Calculated properties

Y2IrIn (space group P4/mmm) by DFT-HSE06 => N(E) within ~0.4 eV of EF 0.457 states/eV per atom
(101) tetragonal Al3 Co2 Cu1 surface (space group P4/mmm), 8.1 Å thin film by MS1 => spin polarization near EF 15.55 %, largest single-site spin moment (m_max) 1.460 Bohr magnetons
Hf2CuSi4 (space group Cmcm) by HISS => N(E) within ~0.4 eV of EF 0.193 states/eV per atom
(001) monoclinic Ge1 Ni1 V1 surface (space group P21/m), 13.4 Å thin film by r2SCAN+rVV10 => N(E) within ~0.2 eV of EF 0.712 states/eV per atom